DFT results

Crystal	Space group	Functional	ion-clamped dielectric constant	Ionic contribution to the dielectric constant	RI	Optical birefringence	Optical reflectivity at photon energies below Eg	Electronic polarizability [Å³ per formula unit]
Ag₃(SeO₄)F	P4̄3m, cubic	r2SCAN	3.99	5.22	2.00	0.000	0.111	15.8